{"compound": "3C-SiC", "space_group": "F-43m, no. 216", "system": "H dopant on a C site, neutral, 1 unpaired electron, H relaxed off the site, 1e20 defects/cm³", "method": "HSE06 (partly with r2SCAN force constants) + T-matrix and Boltzmann transport", "remark": "the same calculation in r2SCAN missed its lab check; leaves out scattering by the defect's spin or reorientation; from a small supercell, whose images affect the defect strongly", "mean phonon-defect scattering rate (2 THz) [ns⁻¹]": 1.2, "mean phonon-defect scattering rate (3 THz) [ns⁻¹]": 13, "mean phonon-defect scattering rate (4 THz) [ns⁻¹]": 210, "mean phonon-defect scattering rate (6 THz) [ns⁻¹]": 150, "mean phonon-defect scattering rate (8 THz) [ns⁻¹]": 170, "mean phonon-defect scattering rate (12 THz) [ns⁻¹]": 120}
{"compound": "α-Ga₂O₃", "space_group": "R-3c, no. 167", "system": "Mo dopant on a Ga site, charge +3, no free-carrier scattering, 1e20 defects/cm³", "method": "r2SCAN + T-matrix and Boltzmann transport", "remark": "this method missed its lab check on dopants that give free carriers; the defect's scattering is probably a little low; the change in the bonds probably reaches beyond the atoms calculated", "mean phonon-defect scattering rate (1.5 THz) [ns⁻¹]": 4.3, "mean phonon-defect scattering rate (2 THz) [ns⁻¹]": 19, "mean phonon-defect scattering rate (3 THz) [ns⁻¹]": 160, "mean phonon-defect scattering rate (4 THz) [ns⁻¹]": 130, "mean phonon-defect scattering rate (6 THz) [ns⁻¹]": 130, "mean phonon-defect scattering rate (8 THz) [ns⁻¹]": 140}